When HfFeRhSn [F-43m] is calculated with r2SCAN + SOC, the orbital moments (spins along a, Fe) is 0.049 μB and the orbital moments (spins along a, Rh) is 0.006 μB.
We ran DFT (r2SCAN) on MgTi4Se8 [#12] and found that its Curie temperature is 143 K and its magnon bandwidth is 486 meV.
When V_As-mediated N_As diffusion in zinc blende BAs [#216] (-1 charge state) is calculated with DFT (r2SCAN) (remark: In r2SCAN the search met a form with two or more host atoms on other elements' sites, 4.0 eV under the path's top; The lowest form's or the saddle's largest moves, in the smaller cell and then in HSE06, add up to over 0.8 Å, so HSE06's value is less sure; At the highest saddle the closed shell isn't the lowest electronic state; If the spin changes on the way, to 2 unpaired electrons, the barrier in r2SCAN could be as low as 6.27 eV), the migration barrier (in all three dimensions) is 6.57 eV.
We ran r2SCAN + SOC on BaMnGe2Cl8 [#2] and found that its orbital moments (spins along [0.29 1 0.27], Mn) is 0.006 μB and its orbital moments (spins along [1 −0.30 −0.19], Mn) is 0.004 μB.
We ran AM05 on C15 MgCu2 and found that its longitudinal speed of sound is 5.14 km/s, its transverse speed of sound is 2.67 km/s and its Debye temperature is 369 K. In the lab, it shows a Debye temperature of 336 K (C15, from elastic constants).
We ran r2SCAN + SOC on Sc2S3 [#2] and found that its undoped Seebeck coefficient (best conducting, 900 K) is 0 μV/K.
When La3Au2 [#12] is calculated with DFT (r2SCAN), the field gradient Vzz (Au) is 29.4 ×10²¹ V/m², the field gradient's asymmetry (Au) is 0.50, the quadrupole coupling size (Au) is 389 MHz and the highest NQR line (Au) is 203 MHz.
When monolayer SnS2 on NiSi2(111) is calculated with r2SCAN+rVV10, the change of vacuum level on adding the sheet is 0.480 eV.